DFT results

Crystal; Space group; System; Functional; Remark; Result
ordered Zr0.5Ti0.5O2(100); Pmn2_1, #31; 3.9 Å thick; PBE; doubtful: it includes the strain energy of another functional's geometry; E_surf 0.38 J/m²
ordered GeS0.75Se1.25(100); C2, #5; 15.3 Å thick; PBEsol; -; computed band gap 1.35 eV